First-principles data

| Formula | System | Theory | Remark | Nuclear quadrupole coupling constant C_Q of ¹⁷O [MHz] |
|---|---|---|---|---|
| low-density a-InGaZnO<sub>4</sub> model with ρ = 4.75 g·cm⁻³ | O atom (bonded to 1 In, 1 Ga and 1 Zn; 2.63 Å from the defect) at interstitial H (charge -1; as H on metal; nearest metals In at 1.9 Å, In at 2.1 Å, In at 2.8 Å, In at 2.8 Å and Zn at 2.9 Å) | LAK on r2SCAN geometries | such values missed their lab check; a learned potential made the glass; the structure isn't a minimum in HSE06; usually not the lowest form at this charge | 3.47 |